r²SCAN predicts that tetragonal ScCo4Sn2Ge4 (I-42m) has a Re(ε) at 633 nm of 13 and an ε2 at 633 nm of 24.